{"compound": "Mn₆Co₆WGe₅ (manganese cobalt tungsten germanide)", "space_group": "No. 8", "system": "near pair", "method": "HSE06", "remark": "doubtful: it includes the strain energy of another functional's geometry", "E(pair) − E(isolated defects) [eV]": -1.324}
{"compound": "RuSi₇Ge₈", "space_group": "No. 115", "system": "long dopant–dopant distance", "method": "rMS-RPBEl", "remark": "doubtful: it includes the strain energy of another functional's geometry", "E(pair) − E(isolated defects) [eV]": 0.112}